1. orthorhombic NiGe (Pnma), (100) surface, 8.1 Å film: DFT (LDA) (remark: doubtful: it includes the strain energy of another functional's geometry) surface formation energy 2.22 J/m²